Simulation summary

Formula; Symmetry; System; Functional; Remark; Result; experiment
Al4BFGaHNa8O26Si6; #1; -; DD-r2SCANH with spin-orbit coupling; -; calculated energy band gap 7.92 eV; -
C18CsGa9O6Ti30; #189; -; DFT (r2SCAN); -; "crystal density 4.96 g cm⁻³; energy relative to the most stable decomposition products 29 meV/atom; crystal binding energy relative to isolated atoms 6.26 eV/atom; electronic density of states at the Fermi level N(E_F) 0.37 per eV per atom"; -
As2Ca9S6 (2-1-12) surface; #162; -; DFT (r2SCAN); -; surface formation energy 0.48 J/m^2; -
pyrochlore Bi2O7Sr2; -; -; BEEF-vdW; -; V/N 16.1 Å^3/atom; -
Ir3PtSb4; #194; -; DFT (r2SCAN); -; "crystal density 13.16 g cm⁻³; energy relative to the most stable decomposition products 84 meV/atom; crystal binding energy relative to isolated atoms 4.93 eV/atom; electronic density of states at the Fermi level N(E_F) 0.47 per eV per atom"; -
NiGa2Se4; P-3m1; scheme: MBD-FI, parts: layers; HSE06 without dispersion (on r2SCAN+rVV10's structures); -; HSE06 interlayer binding energy without van der Waals correction -1.6 meV/Å^2; -
Th2C3 (thorium sesquicarbide); #220; -; DFT (r2SCAN); -; "surface energy weighted by Wulff facet area fractions 1.33 J/m^2; equilibrium crystal shape (ECS) flatness 1; elongation of the Wulff polyhedron 1; formation energy of a 5-nanometer particle -0.213 eV/atom"; -
Ag2B2LuNaPt6; #191; -; DFT (r2SCAN); -; V/N 16.5 Å^3/atom; -
Co7GeTi4 (01-12) surface; #164; -; DFT (r2SCAN); -; surface formation energy 2.22 J/m^2; -
ordered Rb0.5Li0.5InF3; #160; -; r2SCAN+rVV10; -; net spin moment 0.00 μ_B/atom; -
Br2Rb2Sb11Se4V40; #44; -; r2SCAN+rVV10; -; V/N 17.0 Å^3/atom; -
O14PdPt3Sc4; #53; -; DFT (r2SCAN); -; "shear modulus 115 GPa; tensile modulus 294 GPa"; -
Pb2HfO4; I4/mmm; -; DFT (r2SCAN); -; "shear modulus 32 GPa; tensile modulus 78 GPa"; -
La2GeSi3; Imm2; (112) surface; RPBE; on the Si side of (112), next to La and Si, at a higher saddle than the lowest, with the bond at 1.34 Å; RPBE transition-state energy for N2 dissociation 1.48 eV; -
Al2TaTi; #139; -; DFT (r2SCAN); -; V/N 16.2 Å^3/atom; -
N8Sc4Ti3W; #59; -; DFT (r2SCAN); -; net spin moment 0.00 μ_B/atom; -
MnO (manganese(II) oxide); #194; -; r2SCAN+U; -; E_f -1.95 eV/atom; MnO (manganosite, Fm-3m): formation enthalpy = -92 kcal/mol (298 K)
Cu2Ge3O8 (111) surface; #12; -; r2SCAN+U+rVV10; -; surface formation energy 1.05 J/m^2; -
BMoSn; #63; -; DFT (r2SCAN); -; calculated energy band gap 0.00 eV; -
ordered Hf1.5Zr1.5O5Se; #7; -; r2SCAN+rVV10; -; net spin moment 0.00 μ_B/atom; -
FeO10TaTi3; #12; -; r2SCAN+U; -; net spin moment 0.00 μ_B/atom; -
BaCaCl2H4Sr; #129; -; hybrid DFT (HSE06); -; "calculated minimum direct energy gap 2.68 eV; calculated band gap with SOC 2.58 eV"; -
O7Sn2Tl2; #227; -; HSEsol; -; V/N 12.4 Å^3/atom; -
Ga6Ge2Ni4Zn (12-32) surface; #166; spin polarization neglected; DFT (r2SCAN); -; surface formation energy 0.99 J/m^2; -
Ni25Ta4 (211) surface; #217; spin polarization neglected; RPBE; -; surface formation energy 2.04 J/m^2; -
BaGaO6SrTa (210) surface; #216; -; DFT (r2SCAN); -; surface formation energy 1.38 J/m^2; -
CaSb2TeY2; #71; -; DFT (r2SCAN); -; net spin moment 0.00 μ_B/atom; -
Ag15CdCu8O32P8; #1; -; DFT (r2SCAN); -; V/N 12.8 Å^3/atom; -
LiScZr11O23; P1; (001) surface; DFT (r2SCAN); -; surface formation energy 1.27 J/m^2; -
O24S2Se4Sn3; #14; -; r2SCAN+rVV10; -; B_0 59 GPa; -
FeNiPt; #63; neutral V_Fe center, Fe-rich limit; DFT (r2SCAN); -; E_form 1.51 eV; -
Cu6GaGe (001) surface; #25; slab: large; RPBE; -; "E_ads(H) from RPBE -0.10 eV; E_ads(S) from RPBE -0.78 eV; RPBE adsorption energy of H relative to that of S 0.68 eV"; -